First-principles data

MoWS<sub>3</sub>Se (R3m, No. 160) (under biaxial strain of +3% in the (0001) plane, other dimensions fixed) was studied in GFN1-xTB (tight binding) (remark: doubtful: the gap is so narrow that the bands may be inverted), where its CBM effective mass equals 0.72 mₑ. Within B3LYP, AlB3N4 (Pmm2) (at 4.5 GPa) is found to have a calculated electronic band gap of 4.23 eV. TiSc<sub>2</sub>PbO<sub>6</sub> (R32, No. 155) was studied in hybrid DFT (HSE06), where its calculated E<sub>g</sub> (direct) equals 3.009 eV. Within r²SCAN+D3(BJ), AlGa<sub>2</sub>P<sub>3</sub> (I-4m2, No. 119) is found to have a K<sub>0</sub> of 93 GPa.